First-principles data

Formula  Space group  Case  Theory  Remark  Result
cubic aluminum antimonide  F-43m  cleavage along the (100) plane, interlayer spacing 1.54 Å at the cut, Al termination on one face and Sb on the other  r2SCAN meta-GGA  on a k-mesh that may miss the band edges  calculated band gap (at a rigid opening of 0.15 Å) 1.40 eV; calculated band gap (at a rigid opening of 0.3 Å) 1.20 eV; calculated band gap (at a rigid opening of 0.45 Å) 0.94 eV; calculated band gap (at a rigid opening of 0.6 Å) 0.63 eV; calculated band gap (at a rigid opening of 0.8 Å) 0.12 eV; calculated band gap (at a rigid opening of 1.05 Å) 0.00 eV
cubic barium fluoride  Fm-3m  C1 fluorite lattice, fully relaxed shear along [110] on the (001) plane  HSE06 on r2SCAN geometries  past the first instability in r2SCAN; on a coarse k-mesh that may miss the band edges  band gap (at r2SCAN's highest stress) 8.46 eV
indium phosphide  F-43m  ordered Si-for-In substitution (1 per 8 In sites), In7SiP8 (F-43m), uncharged cell, pure shear stress on (111) along [11-2], other stresses zero  r2SCAN meta-GGA  on a k-mesh that may miss the band edges  calculated band gap (from the highest filled to the lowest empty level, so zero if the guest adds carriers, at 17.5% shear strain) 0.00 eV; calculated band gap (from the highest filled to the lowest empty level, so zero if the guest adds carriers, at 21% shear strain) 0.00 eV; calculated band gap (from the highest filled to the lowest empty level, so zero if the guest adds carriers, at 24.5% shear strain) 0.00 eV; calculated band gap (from the highest filled to the lowest empty level, so zero if the guest adds carriers, at 28% shear strain) 0.00 eV; calculated band gap (from the highest filled to the lowest empty level, so zero if the guest adds carriers, at 31.5% shear strain) 0.00 eV; calculated band gap (from the highest filled to the lowest empty level, so zero if the guest adds carriers, at 35% shear strain) 0.00 eV
gallium arsenide  F-43m  ordered Sb-for-As substitution (1 per 4 As sites), electrically neutral P-43m cell of Ga4As3Sb, tensile test along [111], fully relaxed apart from the imposed strain  HSE06 on r2SCAN geometries  on a coarse k-mesh that may miss the band edges  band gap (from the highest filled to the lowest empty level, so zero if the guest adds carriers, at r2SCAN's highest stress) 0.00 eV
cubic gallium antimonide  F-43m  relaxed [100] tensile loading at a fixed hydrostatic pressure of −2 GPa, stress and strain measured from equilibrium at that pressure  HSE06 on r2SCAN geometries  on a coarse k-mesh that may miss the band edges  band gap (at r2SCAN's highest stress) 0.00 eV
AlAs  F-43m  in biaxial tension in (111), equal strains in the plane, free along its normal  HSE06 on r2SCAN geometries  on a coarse k-mesh that may miss the band edges  band gap (at r2SCAN's highest stress) 0.54 eV